Formula & Case & Theory & Remark & ν̃_harm [cm^-1] \\
\hline
OH-terminated α-cristobalite SiO$_{2}$(101) with 4.9 single Si-OH groups per nm² & band of the bend of OH bonded to Hf and Si (one mode per cell) at the reacting site before the step O-Hf(OMe)3* + H2O → O-Hf(OH)(OMe)2* + MeOH (earlier: Hf(OMe)4 monomer binds at O-H and loses OMe as MeOH), slab model with a cell area of 1.6 nm² & r²SCAN+rVV10 & such values missed their lab check in r2SCAN+rVV10 & 973 \\